Computed values

r2SCAN run on wolframite-type TaScO4 (space group P2/c, #13), neutral missing O atom (V_O) finished: M_tot(with vacancy) − M_tot(pristine) = 0.00 Bohr magnetons